Computed values

formula	symmetry	case	method	workfunction [eV]
palladium diarsenide	I4/mmm	2D form, N = 2 layers	PBE+D3(BJ)	4.47